1. KIr2Sb2 [I4/mmm], non-spin-polarized: r2SCAN meta-GGA energy of formation -0.36 eV per atom